First-principles data

orthorhombic PdIrY2Si4 (Amm2, #38) | r²SCAN | avg. Bader vol. (Y) 15.3 Å³ | avg. Bader vol. (Ir) 25.9 Å³ | avg. Bader vol. (Pd) 21.3 Å³ | avg. Bader vol. (Si) 16.4 Å³
Cs3Y2ScS6 (C2/m) | r2SCAN+rVV10 | avg. Bader vol. (Cs) 34.1 Å³ | avg. Bader vol. (Y) 14.6 Å³ | avg. Bader vol. (Sc) 10.6 Å³ | avg. Bader vol. (S) 31.5 Å³
orthorhombic GaY3Se6 (Cmc21, #36) | r2SCAN+rVV10 | avg. Bader vol. (Y) 15.4 Å³ | avg. Bader vol. (Ga) 14.8 Å³ | avg. Bader vol. (Se) 32.8 Å³
orthorhombic NpMnAgS4 (Imma, #74) | r²SCAN | avg. Bader vol. (Ag) 21.8 Å³ | avg. Bader vol. (Mn) 10.5 Å³ | avg. Bader vol. (Np) 19.0 Å³ | avg. Bader vol. (S) 25.6 Å³
orthorhombic Au5Pd2Mg (Pbam, #55) | r²SCAN | avg. Bader vol. (Mg) 5.5 Å³ | avg. Bader vol. (Pd) 16.8 Å³ | avg. Bader vol. (Au) 18.9 Å³
triclinic C7H5NO5Sr (P-1, #2) | r2SCAN+rVV10 | avg. Bader vol. (Sr) 17.1 Å³ | avg. Bader vol. (C) 7.8 Å³ | avg. Bader vol. (O) 16.4 Å³ | avg. Bader vol. (N) 14.2 Å³ | avg. Bader vol. (H) 4.1 Å³
orthorhombic Rh3Fe3V2 (Pmmm, #47) | r²SCAN | avg. Bader vol. (V) 9.8 Å³ | avg. Bader vol. (Fe) 11.7 Å³ | avg. Bader vol. (Rh) 16.7 Å³
orthorhombic AgLaCaTeSe2 (Cmcm, #63) | r2SCAN+rVV10 | avg. Bader vol. (Ag) 21.4 Å³ | avg. Bader vol. (Ca) 15.3 Å³ | avg. Bader vol. (La) 22.1 Å³ | avg. Bader vol. (Te) 40.4 Å³ | avg. Bader vol. (Se) 35.9 Å³
orthorhombic CoHo2BaO5 (Pnma, #62) | r2SCAN+U | avg. Bader vol. (Ba) 22.5 Å³ | avg. Bader vol. (Ho) 12.6 Å³ | avg. Bader vol. (Co) 9.6 Å³ | avg. Bader vol. (O) 13.0 Å³
tetragonal Ag4La3Ca (P4/mmm, #123) | r²SCAN | avg. Bader vol. (Ca) 15.4 Å³ | avg. Bader vol. (La) 24.9 Å³ | avg. Bader vol. (Ag) 31.6 Å³
cubic AlV6Sb (Pm-3, #200) | r²SCAN | avg. Bader vol. (V) 13.1 Å³ | avg. Bader vol. (Al) 13.0 Å³ | avg. Bader vol. (Sb) 22.8 Å³
tetragonal ZrYAs (P4/nmm, #129) | r²SCAN | avg. Bader vol. (Y) 18.0 Å³ | avg. Bader vol. (Zr) 18.8 Å³ | avg. Bader vol. (As) 30.5 Å³